Q: What does HSE06 give for the (F_O–F_i) defect complex in alpha-quartz silica (charge -1, spin 1/2, about C1 symmetry, nucleus: O with 2 Si at 1.59 to 1.69 Å, 3.95 Å from the atom with the most spin) (remark: this charge is never the stable one)?
A: The p-projected spin magnetization within the atom's PAW sphere is 0.004 electrons.